{"compound": "ordered In₀.₇₅Ga₀.₂₅Se₀.₇₅S₀.₂₅", "space_group": "Pm", "system": "nanosheet, 2 monolayers", "method": "PBE0@PBE", "remark": "doubtful", "ionization potential [eV]": 6.23}
{"compound": "MgZn₅S₃Te₃", "space_group": "Pm", "system": "neutral zinc vacancy defect (VZn) (site 5 of 5), 24-atom host supercell", "method": "PBEsol", "calculated widest band gap in the vicinity of the Fermi level [eV]": 0.979, "calculated HOMO-LUMO energy gap ΔEHL [eV]": 0.000}
{"compound": "ordered Ge₁.₅Si₁.₅N₄", "space_group": "R3", "system": "substitutional carbon on the nitrogen site (CN) (next to 3 Ge), on 1 of 16 sublattice sites", "method": "PBE", "total spin magnetic moment of the cell [μB]": 1, "maximum local spin moment [μB]": 0.415}
{"compound": "ordered Si₀.₅Ge₀.₅", "space_group": "Cm", "system": "neutral germanium-on-silicon antisite (GeSi) (site 4 of 5), 30-atom host supercell", "method": "HSE06", "calculated widest band gap in the vicinity of the Fermi level [eV]": 1.212, "calculated HOMO-LUMO energy gap ΔEHL [eV]": 1.212, "measured": "Si0.5Ge0.5 (alloy, amorphous): optical gap = 1.45 eV (film, hydrogenated a-Si,Ge:H, about 50 at.% Ge, glow discharge, Tauc plot)"}
{"compound": "Ta₄Si₃C", "space_group": "Pm3̄m", "method": "PBE", "bulk modulus B0 [GPa]": 182}
{"compound": "TaMoSe₄", "space_group": "P6̄m2", "system": "neutral tantalum self-interstitial (Taᵢ), 24-atom host supercell", "method": "PBE+D3(BJ)", "largest host-atom relaxation distance [Å]": 0.145}
{"compound": "(001) NbWTi₂O₈ surface", "space_group": "Immm", "system": "10.2 Å thick film", "method": "r²SCAN", "vacuum work function [eV]": 4.06}
{"compound": "Mg₃B₂O₆", "space_group": "Pnnm", "system": "substitutional calcium on the magnesium site (CaMg) (site 2 of 2), on 1 of 12 sublattice sites", "method": "vdW-DF", "remark": "doubtful: it includes the strain energy of another functional's geometry", "energy of substitution [eV]": -0.27}
{"compound": "Nb₄TaC₂N₃", "space_group": "Pm", "method": "PBE", "N(E) within ~0.4 eV of EF [states/eV per atom]": 0.459, "ΔE_mix vs. Amm2 Nb₄TaN₅ and Amm2 Nb₄TaC₅ [meV atom⁻¹]": -33.20}
{"compound": "LaI3", "space_group": "R-3", "method": "LDA", "formation energy per atom [eV per atom]": -1.83, "measured": "LaI3 (Cmcm): formation enthalpy = -167.4 kcal/mol (298 K)"}
{"compound": "Heusler TiCo2Sn", "space_group": "Fm-3m", "system": "Ni substituting for Co, 6.25% Ni", "method": "PBEsol", "remark": "doubtful: the average over energy may be far from the value at the Fermi level itself, and can even change the other way", "spin polarisation near the Fermi level [%]": -0.29}
{"compound": "MnCo", "space_group": "P6̄m2", "method": "SevenNet-0 (machine-learned potential)", "volume [A^3/atom]": 10.4}
{"compound": "CdO (cadmium monoxide)", "space_group": "P4₂/mnm", "system": "(001) surface plane, 5.4 Å thick film", "method": "PBEsol+D3", "ionization potential [eV]": 5.18}
{"compound": "In2BrI", "space_group": "C2/m", "method": "PBEsol", "transverse sound velocity vt of the polycrystalline aggregate [km s⁻¹]": 1.331, "θD from elastic constants [K]": 138.5}
{"compound": "(010) RuPdGe₂ surface", "space_group": "Pmn2₁", "system": "5.8 Å thick film", "method": "r²SCAN", "mean distance to the closest neighbouring atom [Å]": 2.467, "film thickness (nucleus to nucleus) [Å]": 5.064, "shortest interatomic contact [Å]": 2.450}
{"compound": "W2MoN3", "space_group": "P3m1", "system": "Sb substituting for Mo (site 2 of 2), 1 in 8", "method": "PBE", "a-axis lattice constant [Å]": 2.949, "lattice parameter c [Å]": 19.21, "average nearest-neighbor distance at the 4-coordinate dopant site [Å]": 2.420, "ΔV/V (per-atom volumes) [%]": 1.730}